Computed values

[rev-vdW-DF2] Y substituting for N in free-standing single-layer h-BN (remark: the electrons may not be bound; the same atoms are lower as another defect; such values missed their lab check): acceptor level (0/-1) above Ev = 3.64 eV, absolute (0/-1) transition level (vacuum level = 0) = -2.33 eV
[optB86b-vdW] parallel bilayer of GaSe-type AlTe on InSe in AbbA AbbA stacking, stacking listed bottom to top, anions in uppercase, layers strained to a common in-plane lattice constant (remark: not checked against measurements): potential step (top vacuum minus bottom vacuum) = 114.9 mV
[r²SCAN] baddeleyite-type hafnia, substitutional Re impurity at the Hf site (Re_Hf), global-minimum configuration found for each charge state (remark: the supercell may bias an open shell's anisotropy; not checked against measurements): min eig(Pij), elastic dipole tensor, q = +1, EF − E_VBM = 0 (positive for expansion) = -9.1 eV, middle eigenvalue of the elastic dipole tensor, charge state +1, EF at the valence band maximum (positive for lattice expansion) = -6.5 eV, largest eigenvalue of the defect force-dipole tensor at charge +1, with the Fermi level at the valence band edge (positive when the defect expands the lattice) = -4.5 eV
[RPBE//r2SCAN+rVV10] hydroxylated α-Al2O3(0001) (15.3 μ-OH nm⁻²) after adsorbing 5.8 HF nm⁻², removal of one surface atom as AlF3(g), 1.37 nm² surface cell (remark: not checked against measurements; a rebuilt layer, which a real surface needn't reach; an upper bound): E_rem, lowest value among the sites found, any ligands sourced from the surface = 2.67 eV
[optB88-vdW//rev-vdW-DF2] reaction Cu(hfac)2(g) + 2 Al(CH3CH(CH2)CH3)3(g) → CuAl2(s) + 3/2 CF3CHCHC(CF3)O(g) + 6 CH3C(CH2)CH3(g) + HCHO(g) + 3/2 CO(g) + 3 HF(g), hfac: hexafluoroacetylacetonate (remark: this method missed its lab check, putting depositions too far uphill): reaction energy without zero-point or thermal corrections = 4.29 eV, free energy change of the reaction at 200 °C, 1 bar of each gas = -4.21 eV, free energy change of the reaction at 300 °C, 1 bar of each gas = -5.83 eV, free energy change of the reaction at 400 °C, 1 bar of each gas = -7.45 eV
[LDA] wurtzite GaN with Sc on 50% of the cation sites, with the dopants filling adjacent basal planes in turn, stress-free, Ga24Sc24N48 cell, single domain (remark: not checked against measurements): stiffness coefficient C11 = 275 GPa, stiffness coefficient C12 = 123 GPa, stiffness coefficient C13 = 127 GPa, stiffness coefficient C33 = 243 GPa, stiffness coefficient C44 = 56 GPa
[optB88-vdW//rev-vdW-DF2] bond scission of adsorbed CH3NH that gives CH3N* and H* on molybdenum (321) (remark: not checked against measurements): reaction energy for separately adsorbed reactants and products = -0.47 eV
[r²SCAN] YNi4As2 [No. 136]: cell length a = 7.218 Å, c = 3.728 Å